Computed values

With DFT-PBE, we obtain for Ti₂NbNiSi₈ in Pmm2 a density of states within about 0.4 eV of the Fermi level of 0.475 states/eV per atom.
With WC, we obtain for HfSnS4 in Cmmm (+0.75% biaxial strain in the (001) plane) a density of states within about 0.2 eV of the Fermi level of 0.085 states/eV per atom.
Experiment gives ZnO (F-43m) a band gap of 3.27 eV (zinc blende). Calculations on ZnO in F-43m with DFT (LDA) yield a calculated band gap of 0.69 eV.
With r²SCAN+D3(BJ), we obtain for Mo4S3Se4Te in Cm (+1.6% uniaxial strain along [010]) a calculated band gap of 0.56 eV.
Calculations on HfCoAl in Amm2 with DFT-PBE yield a largest spin moment on one atom of 0.000 μB.
Calculations on Mn₂AgZn in P4/mmm with PET-OMat-S (machine-learned potential) (remark: not the ground state; without LO-TO splitting) yield a highest zone-center phonon frequency of 210 cm-1.
In experiments on SiSe2 (phase not stated), the band gap is 2.4 eV. Calculations on silicon diselenide in Ibam with GW (G0W0@PBE) yield a calculated band gap of 2.82 eV.
Calculations on TaPbSe₂ in P6̄m2 (-2% uniaxial strain along [11-20]) with DFT-PBEsol (remark: doubtful) yield an energy relative to the unstrained cell of 3.448 meV/atom.
In the lab, GaN (P63mc) shows a static permittivity of 9 (300 K). Calculations on wurtzite gallium nitride in P6₃mc with DFT-PBE yield a static dielectric constant of 10.9.
Calculations on Ga₄TeSeS₂ in P3m1 with PBE+D3(BJ) yield a density of 4.685 g/cm³, a mean distance to the nearest neighbour of 2.450 Å, a lattice constant a of 3.778 Å, a lattice constant c of 31.52 Å and a mean distance from the Ga site to its 4 nearest neighbours of 2.468 Å.
Calculations on Hf₃NbN₄ in C2/m with DFT-PBEsol yield a density of states within about 0.2 eV of the Fermi level of 0.317 states/eV per atom.
Calculations on In₃GaN₄ in Pmmm (at 3 GPa) with DFT-PBEsol yield a volume of 14.1 Å³/atom.
With DFT-PBE, we obtain for MoCrNi₂ in P4/mmm (-2.4% biaxial strain in the (001) plane) (remark: doubtful: the k-mesh, or the interpolation on it, may be too coarse) a density of states within about 0.2 eV of the Fermi level of 1.164 states/eV per atom.
Calculations on GeSi₇C₇Sn in P3m1 with DFT-PBEsol yield a lattice constant a of 3.184 Å, a lattice constant c of 21.77 Å, a density of 4.100 g/cm³ and a mean distance to the nearest neighbour of 1.928 Å.
With LAK, we obtain for Ti₄VCN₄ in Immm (-1% biaxial strain in the (001) plane) a density of states within about 0.2 eV of the Fermi level of 0.436 states/eV per atom.
With DFT (r2SCAN), we obtain for Y₂Sc₃N₅ in C2/m (+3% biaxial strain in the (100) plane) a calculated band gap of 0.40 eV.